Computed values

CeNiB₄ (I4/mmm, no. 139), neutral Ni antisite on the B site (3-fold site), supercell size: 24 atoms, reference: pure elements
functional: DFT (PBEsol)
energy of formation: 1.7 eV

Lu₄SiCCl₄ (P2/m, no. 10)
functional: SevenNet-l3i5+D3(BJ) (machine-learned potential)
E_form: -1.6 eV atom⁻¹